DFT results

LaNiO$_{4}$ [P$\bar{1}$] by HSE06 hybrid DFT → average volume per atom 13 Å3/atom
RuAgZn2 [Fm-3m] by r2SCAN meta-GGA → electrical resistivity at 300 K 5 μΩ cm
AlIn$_{3}$N$_{3}$Sb [Pmm2] by PET-OMAD-S (machine-learned potential) → E$_{f}$ 0.0 eV per atom
F$_{4}$MgRbTl [I4mm], +2.4% equibiaxial strain in (001), other strain components zero by r2SCAN meta-GGA → average nearest-neighbor distance 2.255 Å, shortest Tl–neighbor distance in the first coordination shell 2.854 Å, first-shell Tl bond distance (max.) 3.072 Å
CuNi$_{2}$Si [I4/mmm] by r2SCAN meta-GGA (remark: without LO-TO splitting) → highest Γ-point phonon frequency 313 cm⁻¹
AlCsH$_{6}$NaRb [F$\bar{4}$3m] by AM05 → average volume per atom 15 Å3/atom
TaNb2Mo3 [Amm2] by DFT (PBEsol) → average volume per atom 16 Å3/atom
CsH$_{4}$K$_{3}$ [I4/mmm] by r2SCAN+D3(BJ) → average volume per atom 25 Å3/atom
NbPtSe$_{8}$Sn$_{2}$ [P2/m] by r2SCAN+D3(BJ) → minimum optical phonon frequency ω$_{min}$ at the Γ point (imaginary modes negative) -62.30 cm⁻¹
AuPt$_{5}$ [Cmmm] by DFT (PBEsol) → average volume per atom 15 Å3/atom
ZrTa2Ti3 [P4/mmm] by revTPSS → DOS near E$_{F}$ (about ±0.2 eV) 1.681 states/eV per atom
Mn2CoAl [F-43m], +1.5% biaxial strain in the (110) plane by r2SCAN meta-GGA (remark: doubtful: the run may have ended in a false, metastable or unconverged electronic or spin state; without LO-TO splitting) → highest Γ-point phonon frequency 339 cm⁻¹
AuCd$_{4}$Zr [P6/mmm] by PET-OMAD-S (machine-learned potential) → average volume per atom 20 Å3/atom
AgCu$_{3}$Rh [P2/m] by DFT (PBEsol) → mass density 10.24 g/cm^3, average nearest-neighbor distance 2.535 Å, a 4.695 Å, b-axis length 2.625 Å, lattice parameter c 10.72 Å, interaxial angle β in the conventional cell 99.87 deg
BC$_{2}$Zn$_{2}$ [I4/mmm] by PET-OMat-S (machine-learned potential) → E$_{f}$ 0.7 eV per atom
BaSn2 [Pnma] by DFT (PBEsol) → a 9.464 Å, b-axis length 7.231 Å, lattice parameter c 11.98 Å, mass density 6.071 g/cm^3, average nearest-neighbor distance 3.142 Å, average distance between Ba and its 9 nearest neighbours 3.614 Å